Computed values

Mg3GaAlO6 (R3m) (+1.5% uniaxial strain along [0001]) was studied in LDA, where its conduction-band effective mass equals 0.33 m_0.
Within BLYP, Li₂NbO₆Ta (Pmm2) (remark: doubtful) is found to have a conduction-band effective mass of 0.48 m_0.
AgCl₂Li (P4/mmm) was studied in vdW-DF, where its conduction-band effective mass equals 0.32 m_0.
monoclinic GaInO₃ (C2/m) was studied in PBE, where its conduction-band effective mass equals 0.20 m_0.
Hf₂N₄Si (I4̄2d) (on the lattice of Ge2SiN4) was studied in PBEsol, where its conduction-band effective mass equals 0.35 m_0.
O₆SnSr₂Zr (P4/mmm) was studied in r2SCAN, where its conduction-band effective mass equals 0.33 m_0.
Within r2SCAN, Br₂H₈N₄Zn (C2/m) (-1% biaxial strain in the (001) plane) is found to have a conduction-band effective mass of 0.59 m_0.
Al₃As₄Ga₃P₂ (P3m1) (+1.12% shear strain between [1-100] and [0001]) was studied in optB88-vdW, where its conduction-band effective mass equals 0.10 m_0.
Within PBE, Al₂AsSb (Cm) is found to have a conduction-band effective mass of 0.12 m_0.
Within r2SCAN, MgCd3S2Se2 (Cm) is found to have a conduction-band effective mass of 0.16 m_0.
Within PBE, Bi₇Cs₃Se₁₂ (Cm) is found to have a conduction-band effective mass of 0.21 m_0.
WMo3S3Te5 (Pm) (-0.8% biaxial strain in the (001) plane) was studied in r2SCAN (remark: doubtful), where its conduction-band effective mass equals 0.59 m_0.
Within PBE, Mg2Zn3Se2Te3 (R3m) is found to have a conduction-band effective mass of 0.12 m_0.
Within AM05+U, Br₂H₂K₂Sr (P4/mmm) (on the lattice of K2CaH2Br2) is found to have a conduction-band effective mass of 0.73 m_0.
MgO₆Sn₅ (P4mm) was studied in rev-vdW-DF2, where its conduction-band effective mass equals 0.40 m_0.
In₂N₅Sc₂Y (Imm2) was studied in PBE, where its conduction-band effective mass equals 0.85 m_0.
Within LDA, scandium aluminate (Pm3̄m) is found to have a conduction-band effective mass of 0.57 m_0.
AlGaN₂ (P3m1) was studied in LDA, where its conduction-band effective mass equals 0.26 m_0.
Within PBE, BaCl₂F₂Sr (Imma) (+1% uniaxial strain along [010]) is found to have a conduction-band effective mass of 0.59 m_0.
Within r2SCAN+D3(BJ)-ATM, In₅N₆Sc (P31m) (on the lattice of In5AlN6) is found to have a conduction-band effective mass of 0.17 m_0.
Within PBEsol, β-Ge3N4 (P63/m) (-1.2% biaxial strain in the (0001) plane) is found to have a conduction-band effective mass of 0.25 m_0.
InNbO₆Sr₂ (P4/mmm) was studied in r2SCAN (remark: doubtful), where its conduction-band effective mass equals 0.46 m_0.
GeHf₂O₈Si (I4̄) (+2% biaxial strain in the (100) plane, other dimensions held) was studied in PBE, where its conduction-band effective mass equals 1.16 m_0.
Within PBEsol, AgLuS₂ (I4₁/amd) (-0.8% biaxial strain in the (100) plane) is found to have a conduction-band effective mass of 0.25 m_0.
AsFSn₂ (Pmn2₁) was studied in rev-vdW-DF2, where its conduction-band effective mass equals 0.22 m_0.
HfO₆Pb₂Ti (P4/mmm) (at 8 GPa) was studied in GLLB-SC (remark: doubtful), where its conduction-band effective mass equals 0.93 m_0.
C₅Si₃Sn₂ (R3m) (+2% biaxial strain in the (10-10) plane) was studied in PBEsol, where its conduction-band effective mass equals 0.32 m_0.
Within PBEsol, Ba3SnTi2O9 (P4/mmm) is found to have a conduction-band effective mass of 0.62 m_0.
Sc2AlN3 (P-3m1) was studied in GLLB-SC, where its conduction-band effective mass equals 0.39 m_0.
Within RPBE, vacancy-ordered double perovskite cesium hexachloroplumbate(IV) is found to have a conduction-band effective mass of 0.69 m_0.
Al₃As₆B₂Ga (Cm) (-1.5% biaxial strain in the (001) plane, other dimensions held) was studied in LDA, where its conduction-band effective mass equals 0.24 m_0.
Within rev-vdW-DF2, Al₂B₃N₄P (Cm) is found to have a conduction-band effective mass of 0.77 m_0.